* monoclinic Mo3S3SeTe2 (space group #8): rVV10 formation energy from the elements -0.62 eV per atom
* monoclinic PtSSe (space group #12): r2SCAN+rVV10 formation energy from the elements -0.47 eV per atom
* BaPbW2O8 (space group I-4m2): DFT (PBEsol) formation energy from the elements -2.28 eV per atom
* monoclinic Pb2Se3TeZn2 (space group #5): vdW-DF formation energy from the elements -0.53 eV per atom
* monoclinic AlGaSe3 (space group #9): DFT-LDA formation energy from the elements -0.68 eV per atom
* tetragonal ordered HgSe0.2Te0.8 (space group #119): r2SCAN meta-GGA formation energy from the elements -0.20 eV per atom
* trigonal AuBiGe (space group #156): r2SCAN meta-GGA formation energy from the elements 0.13 eV per atom
* rhombohedral AgBiI6In2 (space group #146): HSE06 hybrid DFT formation energy from the elements -0.54 eV per atom
* tetragonal ordered ZrSe0.25S0.75 (space group #107): LAK (remark: doubtful: it includes the strain energy of another functional's geometry) formation energy from the elements -1.49 eV per atom
* ZrNbSiC (space group P-6m2): r2SCAN+SOC formation energy from the elements -0.75 eV per atom
* orthorhombic HgLi2S2Se2Si (space group #42): DFT (PBEsol) formation energy from the elements -0.80 eV per atom
* monoclinic AsGa6P2Sb3 (space group #12): r2SCAN meta-GGA formation energy from the elements 0.01 eV per atom
* orthorhombic O5Y2Zr (space group #63): SevenNet-0 (machine-learned potential) formation energy from the elements -3.41 eV per atom
* orthorhombic Al3CdRu2 (space group #65): HSE06 hybrid DFT (remark: doubtful: it includes the strain energy of another functional's geometry) formation energy from the elements -0.53 eV per atom
* monoclinic O5Sc2Sr2 (space group #12): RPA@r2SCAN formation energy from the elements -3.42 eV per atom
* orthorhombic Al3Rh5 (space group #65): r2SCAN meta-GGA formation energy from the elements -0.79 eV per atom
* orthorhombic B4Co4Mn3Ni (space group #38): SevenNet-0 (machine-learned potential) formation energy from the elements -0.31 eV per atom
* orthorhombic AsGa3In2P4 (space group #44): PET-OMat-S (machine-learned potential) formation energy from the elements -0.31 eV per atom
* tetragonal LuNi2Sb2Y (space group #115), 1:1 superlattice: r2SCAN meta-GGA formation energy from the elements -0.98 eV per atom
* Ag4ICl3 (space group Pm-3m): vdW-DF-cx (remark: doubtful: it includes the strain energy of another functional's geometry) formation energy from the elements -0.44 eV per atom
* monoclinic BiGeIn (space group #8): SevenNet-0 (machine-learned potential) (remark: doubtful: it relaxed to a cell whose proportions differ from the given one's by over 8%) formation energy from the elements 0.14 eV per atom
* trigonal Cl4ORu4S3 (space group #156): BEEF-vdW (remark: doubtful: it relaxed to a cell whose proportions differ from the given one's by over 8%) formation energy from the elements -0.46 eV per atom
* tetragonal ScZr2 (space group #139): DFT (PBEsol) formation energy from the elements 0.03 eV per atom
* NaGeP (space group P3m1): RPA@r2SCAN formation energy from the elements -0.35 eV per atom